First-principles data

Within r²SCAN ΔSCF on r²SCAN+rVV10 geometries, a Cl atom (bonded to Si, and to Ir of the surface) of intact adsorbed SiMe2Cl2 on Ir(111)-(2×2) with 0.25 ML of O in fcc sites (coverage 0.98 per nm²) (remark: its lab check passed, but had no case like this; at best metastable, as a reacted form is lower) is found to have a Cl 2p3/2 core-level binding energy relative to E_F (calibrated against one experimental peak) of 199.28 eV.

Within HSE06-D3(BJ) on r²SCAN+rVV10 geometries, a bilayer of GaSe-type Ga2SeTe (Te-Ga-Ga-Se from the bottom) on SnSe2 midway between AbC AccA and AbC BaaB stacking (sites lettered from the bottom, anions in capitals, strained to a common lattice) (remark: not checked against measurements; sensitive to the layer spacing, which this method didn't relax) is found to have an energy relative to AbC AccA stacking of 40.09 meV per unit cell.

An O atom (neighbours Ga at 1.87 Å (which has 4 O), Zn at 1.97 Å (4 O), Zn at 2.03 Å (4 O), Zn at 2.43 Å (5 O); 2.29 Å from the defect) at an O vacancy (charge +2; the missing O was bonded to 1 Ga and 2 Zn; nearest metals Zn at 2.0 Å, Ga at 2.0 Å, Zn at 2.2 Å, Ga at 3.2 Å and Zn at 3.2 Å) in amorphous gallium zinc oxide with an atomic Ga:Zn ratio of 1:2 (1 eV broadening, energy scale calibrated to ZnO's measured peak) was studied in LAK with a full core hole on r²SCAN geometries (remark: such values missed their lab check; a learned potential made the glass; includes a lasting rearrangement of the glass), where its oxygen K-edge photoabsorption onset (defined by σ reaching 0.25 Mb) equals 531.95 eV, its intensity-weighted mean energy of the O K-edge absorption (528–548 eV) equals 538.06 eV, its E_peak (O K-edge XAS, peak 1 of 2) equals 533.7 eV and its position of the 2nd of 2 oxygen K-edge absorption peaks equals 539.3 eV.

Within DFT-HSE06, a pair made of a zirconium substitutional on indium and an indium monovacancy (ZrIn–VIn) in bixbyite In2O3 (charge -1, spin 1/2, on the In site with 6 O at a mean 2.18 Å and the In site with 6 O at a mean 2.19 Å, about C1 symmetry, nucleus: In with 6 O at 2.12 to 2.22 Å, 2.16 Å from the atom with the most spin) (remark: this charge is never the stable one) is found to have a C_Q(¹¹⁵In) of -104 MHz, an asymmetry parameter of the electric-field-gradient (EFG) tensor of 0.64, a site spin magnetisation (Voronoi-cell integration) of -0.006 electrons, a s-orbital spin population in the atom's PAW sphere of -0.005 electrons, a p-orbital spin population in the atom's PAW sphere of -0.007 electrons and a d-orbital spin population in the atom's PAW sphere of 0.001 electrons.

A pair made of a phosphorus substitutional on silicon and an interstitial hydrogen atom (P_Si–H_i) in zircon (ZrSiO4) (charge -1, spin 1/2, about C1 symmetry, nucleus: O with 1 P at 1.58 Å and 2 Zr at 2.25 to 2.36 Å, 2.36 Å from the atom with the most spin) was studied in DFT-HSE06 (remark: this charge is never the stable one), where its p-orbital spin population in the atom's PAW sphere equals 0.001 electrons.

Within r²SCAN on r²SCAN+rVV10 geometries, the reaction Al-O + HBr → Al-Br + H-O of one molecule with one Al-O bond in amorphous Al2SiO5 (at one 1.75 Å bond picked as typical, with the attacked Al bonded to 4 O, and the leaving O to 3 Al at angles of 93° and 146° to the bond) (remark: the same calculation in r2SCAN+rVV10 missed its lab check on reaction energies; a learned potential made the glass; other bonds change too; the search is unsure in glasses with a metal; the molecule splits at another bond first) is found to have a product-state energy with the free molecule plus empty glass as the zero of energy (negative = more stable) of 1.49 eV.

Within G0W0@ωB97X-D3(BJ)//ωB97X-D3(BJ), gaseous Sn(iPr)(NMe2)3 (name: tris(dimethylamido)(isopropyl)tin) (remark: not checked against measurements) is found to have an E_B of occupied level 8 (numbered from the HOMO, degenerate levels grouped) of 12.8 eV, an E_B of occupied level 9 (numbered from the HOMO, degenerate levels grouped) of 13.3 eV, an E_B of occupied level 10 (numbered from the HOMO, degenerate levels grouped) of 13.6 eV, an E_B of occupied level 11 (numbered from the HOMO, degenerate levels grouped) of 14.0 eV, an E_B of occupied level 12 (numbered from the HOMO, degenerate levels grouped) of 14.6 eV and an E_B of occupied level 13 (numbered from the HOMO, degenerate levels grouped) of 14.9 eV.

bromine transfer from SiBr2* to the Sc/Si-terminated ScSi(010) surface (c < a < b axis convention) to give SiBr* and Br* was studied in harmonic transition-state theory on r²SCAN+rVV10//rev-vdW-DF2 (remark: the same calculation in rev-vdW-DF2 missed its lab check on barriers; an adsorbate has partly split; no saddle was found on the path), where its base-10 logarithm of the per-site reverse rate constant in s⁻¹ at 300 °C and unit coverages equals 0.3.

near-interface N_O in an a-HfO2/a-SiO2 stack (1.3 Å into the amorphous HfO2 from interface 1, at a site bonded to 3 Hf) was studied in DFT-HSE06 (remark: one site in one model; a nearby site is lower; a lower state of another sort isn't counted; includes a wider rearrangement of the stack; not converged with the cell's size; an unsure charge correction; this method missed its lab check), where its effective Hubbard correlation energy U of the defect at charge +4 equals -0.26 eV and its effective Hubbard correlation energy U of the defect at charge +3 equals -0.44 eV.

Within transition-state theory on r²SCAN+rVV10, the reaction Si-O + HCl → Si-Cl + H-O of one molecule with one Si-O bond in amorphous Hf2Si2O5N2 (at one 1.6 Å bond picked for a low transition state and for a low product, with the attacked Si bonded to 3 O and 1 N, and the leaving O to 1 Si and 1 Hf at an angle of 137° to the bond) (remark: not checked against measurements; a learned potential made the glass; the search is unsure in glasses with a metal; includes the molecule's move from another atom, where it may react more easily; the attacked bond doesn't fully break; a higher saddle may lie on the way; no tunnelling or back reaction) is found to have a lg k at 400 °C (rate constant k in s⁻¹, reactant molecule already beside the bond) of 9.5 and a lg k at 900 °C (rate constant k in s⁻¹, reactant molecule already beside the bond) of 10.6.

the aqueous cleavage of the Si-O bond of Si-OH at a corner of the cube Si8O12, whose other corners bear H (a cluster model of SiO2) by water (3 further explicit waters, in pure water, associative path) was studied in ωB97M-V/C-PCM//B3LYP-D4 (remark: this method missed its lab check), where its Gibbs free energy of the reactant complex relative to the separated reactants at 25 °C equals 18.2 kJ mol⁻¹, its Gibbs energy of activation Δ‡G for TS1 measured from the isolated reactants (formation of the Si-O bond, 25 °C) equals 59.4 kJ mol⁻¹, its G_rel of the 1st intermediate (adduct, T = 25 °C, referenced to separated reactants) equals 59.6 kJ mol⁻¹, its Gibbs energy ΔG of the 2nd intermediate (addition complex) relative to the infinitely separated reactants at 25 °C equals 110.5 kJ mol⁻¹, its Gibbs free energy change for forming the third intermediate (adduct) from the isolated reactants at 25 °C equals 56.3 kJ mol⁻¹ and its free energy of the Si–O bond-breaking transition state TS4 relative to the isolated reactants at 25 °C equals 60.4 kJ mol⁻¹.

TiO2 (P42/mnm) (rutile-type structure, in shear on (110) along [001], other stresses relaxed) was studied in DFT-PBEsol (remark: the same calculation in r2SCAN missed its lab check; in r2SCAN an instability sets in before the peak), where its τ_ideal (true shear stress, first peak) equals 21.5 GPa.

Within ωB97M-V//r²SCAN+rVV10, the etch step *InBr + Br2(g) → *InBr-Br + Br (on 1 P), where Br is shared with In (Br2 splitting its Br-Br bond; once the site has reacted with 1 Br2) on (110)-oriented InP with a clean surface (1.47 nm² cell) (remark: not checked against measurements; a higher saddle may lie on the way; a lower path may exist; the saddle covers only a later part of the step; the saddle covers only part of the step) is found to have an activation energy of the reverse reaction of 0.08 eV.

Si2H6* → SiH3SiH2* + H* on CsCl-type RuSi(110), Ru/Si termination, 6.2 CO per nm² precoverage (0.97 nm² cell) was studied in rev-vdW-DF2 (remark: not checked against measurements; an adsorbate has partly split; an adsorbed state may be short-lived; it may split as it lands), where its reaction energy relative to isolated adsorbed species, without coadsorbate interactions equals -0.75 eV.

A tin substitutional on selenium (SnSe) in rocksalt PbSe was studied in DFT-HSE06 (remark: spin-orbit coupling matters here, and is left out; a lower state may be missing; this method missed its lab check), where its transition level ε(4+/2−) measured from the VBM equals 0.34 eV and its transition level ε(4+/2−) measured down from the CBM equals 0.38 eV.

One impact of a neutral 25 eV Ar atom on amorphous SiO2 with 4.1 Si-CH3 per nm² (incident along the normal, on a line that passes 1.54 Å from O 3.2 Å below the top and 1.40 Å from O 5.8 Å below the top, slab at 0 K) was studied in r²SCAN molecular dynamics (remark: not checked against measurements; one trajectory, not a mean; a learned potential made the glass), where its outgoing angle of the reflected argon atom with respect to the surface normal equals 34 degrees and its total scattering angle of reflected Ar with respect to the incident beam direction equals 146 degrees.

A pair made of a beryllium substitutional on gallium and an oxygen monovacancy (BeGa–VO) in beta-Ga2O3 (C2/m) (charge 0, spin 1/2, on the Ga site with 4 O at a mean 1.84 Å and the O site with 3 Ga at a mean 1.91 Å, about Cs symmetry, nucleus: O with 4 Ga at 1.87 to 2.11 Å, 2.01 Å from the atom with the most spin, mean of 2 alike) was studied in r²SCAN on HSE06 geometries (remark: this charge is never the stable one), where its electric quadrupole interaction constant eQV_zz/h of O-17 equals -2.08 MHz and its site spin magnetisation (Voronoi-cell integration) equals 0.040 electrons.

Within HSE06-D3(BJ)//r²SCAN+rVV10, the etch step (*N)(*O)2Si(OH) + H2O(g) → (*N)(*O)Si(OH)2 + *OH (H2O breaking the Si-O back bond, with a neighbouring group of the surface as the proton's relay) on amorphous Si2N2O surface bearing 1.7 NH2 groups, 3.4 OH groups and 3.4 NH groups per square nanometer (at the Si that starts bonded to O at 1.62, O at 1.63, O at 1.63 and N at 1.71 Å, whose 1.63 Å bond breaks, 1.18 nm² cell) (remark: not checked against measurements; one patch of a glass that a learned potential made; one site of one small amorphous model; the surface is metastable, as it has a lower form) is found to have a reactant adsorption energy (negative if bound) of -0.93 eV and a relative energy of the product at the best site found (separated reactants as zero) of -0.32 eV.

CuI + Al(CH3)2Cl → CuCl + Al(CH3)2I (gas-phase ligand exchange) was studied in collision-limit rate theory on CCSD(T)//ωB97X-D3(BJ) (remark: not checked against measurements; no saddle was found, and the real rate may be far lower; the pair may be trapped as a complex), where its log10 k_∞ at 100 °C (upper limit, k_∞ in cm³ molecule⁻¹ s⁻¹) equals -17.0, its log10 k_∞ at 200 °C (upper limit, k_∞ in cm³ molecule⁻¹ s⁻¹) equals -15.4, its log10 k_∞ at 300 °C (upper limit, k_∞ in cm³ molecule⁻¹ s⁻¹) equals -14.3 and its log10 k_∞ at 400 °C (upper limit, k_∞ in cm³ molecule⁻¹ s⁻¹) equals -13.6.

A tungsten substitutional on germanium (WGe) in Ge4Se3S (P-1) (an ordered alloy, on the 2i site with 1 S + 2 Se neighbours at a mean 2.53 Å) was studied in r²SCAN+rVV10 (remark: the spin is unsure), where its W site-projected magnetic moment inside the PAW augmentation sphere, defect charge -1 equals 0.87 Bohr magnetons.

Within r²SCAN+rVV10, an S atom (bonded to H and C, and to Zr of the surface; donating an H bond to O) of intact adsorbed MeSH on hydroxylated monoclinic ZrO2 (-111) facet with 4.5 μ-OH groups per nm² (coverage 0.75 per nm²) (remark: at best metastable, as a reacted form is lower) is found to have a sulfur–hydrogen bond length of 1.35 angstrom, a sulfur–carbon bond length of 1.81 angstrom, an adsorbate–surface S–Zr bond length of 2.85 angstrom, a H···O hydrogen-bond length (as donor) of 2.20 angstrom and a height above the topmost non-hydrogen atom of the adsorbate-free surface of 1.2 angstrom.

A gold substitutional on magnesium (AuMg) in B1 MgO (net spin 1 μB at charge +2 and 2 μB at charge +1) was studied in DD-r²SCAN (remark: the spin is unsure), where its transition level ε(2+/+) measured from the VBM equals 2.17 eV and its transition level ε(2+/+) measured down from the CBM equals 6.45 eV.

a single Co adatom on In-substituted Ru(0001) (In in 1/4 of the top layer) was studied in transition-state theory on r²SCAN+rVV10 with PBEsol's prefactor (remark: not checked against measurements; the slab's magnetism may be an artefact; the added element's arrangement is assumed; the prefactor is assumed, and may be tenfold off), where its adatom-surface atom exchange rate per path at 25 °C equals 6.8e-17 s⁻¹, its adatom-surface atom exchange rate per path at 100 °C equals 4.1e-11 s⁻¹, its adatom-surface atom exchange rate per path at 250 °C equals 0.00016 s⁻¹ and its adatom-surface atom exchange rate per path at 400 °C equals 0.70 s⁻¹.

Within harmonic transition-state theory on r²SCAN+rVV10//rev-vdW-DF2, the reaction Hf(NH2)CpCl2* → HfCp(NH)Cl2* + H* on Hf/N-terminated HfN(100) (remark: the same calculation in rev-vdW-DF2 missed its lab check on barriers; the barrier may be too low, as DFT didn't follow the whole path) is found to have a log10 of the forward rate coefficient in s⁻¹ at 200 °C of 0.9, a log10 of the forward rate coefficient in s⁻¹ at 300 °C of 3.1, a log10 of the forward rate coefficient in s⁻¹ at 400 °C of 4.7 and a base-10 logarithm of the per-site reverse rate constant in s⁻¹ at 300 °C and unit coverages of -1.2.

Nb_2 cluster on the hydroxylated (-111) surface of monoclinic HfO2 with 2.3 nm⁻² terminal OH and 2.3 nm⁻² bridging OH (unreacted with the surface) was studied in rev-vdW-DF2 (remark: the same calculation in r2SCAN+rVV10 missed its lab check; rests on an intact structure that is metastable against reacting with the surface; the heaped form may be barely stable, or a saddle), where its heaped or upright minus flat-lying energy difference equals 1.88 eV.

Within PBEsol on HSE06 geometries, Cd on Sn's site in rutile SnO2 (P42/mnm) (charge 0, spin 1, about D2h symmetry, nucleus: Cd with 6 O at 2.12 to 2.15 Å, part of the defect, 2.15 Å from the atom with the most spin) (remark: the isotropic part lacks core polarization) is found to have an isotropic hyperfine parameter a(¹¹¹Cd) of 190 MHz and a b(¹¹¹Cd) [A∥ = a + 2b] of 4.72 MHz.

the gas-phase reaction GeClF3 + HF → GeF4 + HCl was studied in transition-state theory with Eckart tunneling on ωB97M-V//ωB97X-D3(BJ) (remark: this method missed its lab check on rates), where its common logarithm of the limiting high-pressure reaction probability per collision at 100 °C equals -16.7, its common logarithm of the limiting high-pressure reaction probability per collision at 200 °C equals -14.1, its common logarithm of the limiting high-pressure reaction probability per collision at 300 °C equals -12.3 and its common logarithm of the limiting high-pressure reaction probability per collision at 400 °C equals -11.1.

the aqueous equilibrium [Zn(C2H4NO2)2(H2O)2] + C2H4NO2⁻ ⇌ [Zn(C2H4NO2)3]⁻ + 2 H2O (ligand, in any protonation state: glycinate) was studied in ωB97M-V/SMD//B3LYP-D4 with no outer waters (remark: this method missed its lab check; the method's mean absolute error on like measurements is 9.3 log units), where its log10 of the complex formation constant at 25 °C equals 8.5 and its standard-state reaction Gibbs free energy (25 °C) equals -48.6 kJ mol⁻¹.

A Ga atom (bonded to 4 O; 2.71 Å from the defect) at an O vacancy holding one H (charge +1; as H on metal; the missing O was bonded to 3 Ga; nearest metals Ga at 1.6 Å, Ga at 2.2 Å, Ga at 2.7 Å, Zn at 3.2 Å and Ga at 3.5 Å) in amorphous gallium zinc oxide with an atomic Ga:Zn ratio of 2:1 was studied in DFT-r2SCAN (remark: not checked against measurements; a learned potential made the glass; without the cell's charged background, about 0.2 eV higher per unit of positive charge; with the core hole its sign may differ), where its initial-state gallium 1s core-electron binding energy minus its mean value in the film without defects equals 0.55 eV and its initial-state contribution to the Ga 1s binding energy shift, referenced to the same atom with no defect present equals 0.25 eV.

one bismuth atom adsorbed on the bare (001) face of β-phase Mo2N was studied in rev-vdW-DF2, where its d_TS(ad–N), shortest, lowest-barrier hop equals 2.66 angstrom, its perpendicular height at the transition state for the most favourable hop, referenced to the clean surface's highest atom equals 2.11 angstrom, its Bader charge at the saddle point for the most favorable hop equals -0.07 e and its magnitude of the adatom's Hirshfeld spin moment at the transition state of the lowest-barrier hop equals 0.00 Bohr magnetons.

An O atom (bonded to 1 Si at 1.60 Å and 1 La at 2.20 Å with an angle of 137°; bonded to the added La; 4.5 Å into the amorphous SiO2 from the electrode's outer plane) at La on Si's site (3.0 Å into the amorphous SiO2 from the electrode's outer plane) in a stack of W(110)–amorphous SiO2–W(110) junction with O added at an areal density of 1.8 nm⁻² was studied in LAK ΔSCF on r²SCAN geometries (remark: atoms' shifts narrowly missed their lab check; one small model of the interface; the stack has a lower, rebuilt form; includes a wider rearrangement of the stack; atoms move off their sites; the shift's zero is unsure by a few tenths of an eV), where its ΔE_B(O 1s) relative to the mean E_B 3 to 5.5 Å from the metal in amorphous SiO2 without the defect equals -1.94 eV.

Within r²SCAN with half a core hole, an O atom (neighbours Ga at 1.84 Å (which has 4 O), Ga at 1.86 Å (4 O), Ga at 2.00 Å (5 O)) in amorphous indium gallium oxide with an atomic In:Ga ratio of 1:2 (defect-free, quenched sample 5, 1 eV broadening, energy scale calibrated to ZnO's measured peak) (remark: not checked against measurements; a learned potential made the glass) is found to have a X-ray absorption cross-section σ at O K-edge peak 1 of 4 of 0.89 Mb, an O K-edge XAS intensity at the top of peak 2 of 4 (as a cross section) of 0.99 Mb, an O K-edge absorption cross section at the 3rd of 4 peaks of 0.95 Mb and an O K-edge XAS peak cross-section (peak 4 of 4) of 0.55 Mb.